First-principles data

Calculations on the (110) surface of ScMnRh2 (Fm-3m) (6.5 Å film) with r2SCAN yield a WF of 4.28 eV.
With r2SCAN, we obtain for the (100) surface plane of CuNiRhTa (I-4m2) (film 5.7 angstroms in thickness) a WF of 4.59 eV.
With HSE03, we obtain for a thin (100)-oriented layer of Nb$_4$SiBi$_2$ (≈10-Å-thick layer, indices in the ordered crystal's lattice basis) a WF of 4.29 eV.
Calculations on a thin (110)-oriented layer of ZnIrMg (about 9 Å thick, with indium in place of the outermost magnesium) with HSE06 yield a WF of 4.59 eV.
Calculations on the (100) surface plane of NiCoIr$_2$ (I-4m2) (film 5.4 angstroms in thickness) with HSEsol (remark: doubtful) yield a WF of 5.10 eV.
With HSE06, we obtain for the (010) surface plane of triiron boride (Fe$_3$B) (Pnma) (film 13.0 angstroms in thickness) (remark: doubtful) a WF of 3.57 eV.
With r²SCAN+rVV10, we obtain for the (10-10) surface plane of CoRh$_5$ (P-3m1) (film 9.2 angstroms in thickness) a WF of 4.83 eV.
With PBEsol, we obtain for the (010) surface plane of NiFe$_5$ (C2/m) (film 10.9 angstroms in thickness) (remark: not the ground state) a WF of 4.03 eV.
With HSE06, we obtain for the (10-10) surface plane of AlZn$_2$Pt$_4$La (R-3m) (film 3.7 angstroms in thickness) a WF of 3.52 eV.
Calculations on the (110) surface plane of Zn$_3$TiSc$_2$ (P4/mmm) (film 9.1 angstroms in thickness) with PBEsol yield a WF of 3.93 eV.
With rev-vdW-DF2+SOC, we obtain for a sheet of AgP2VS6 (remark: not the ground state) a WF of 5.60 eV.
With r2SCAN, we obtain for the (010) surface plane of ZnAgNiLa$_2$ (P2$_1$/m) (film 4.5 angstroms in thickness) a WF of 2.89 eV.